At the PET-OMat-S (machine-learned potential) level, monoclinic Fe₉Ge in #12 (at 20 GPa) shows an atomic volume of 10.2 Å³ per atom.
According to HSE06 hybrid DFT, rhombohedral Sn₂AsSe in #166 (on the lattice of Sn2AsTe) has a density of electronic states g(E) within roughly 0.2 eV on either side of the Fermi level of 0.518 states/eV per atom.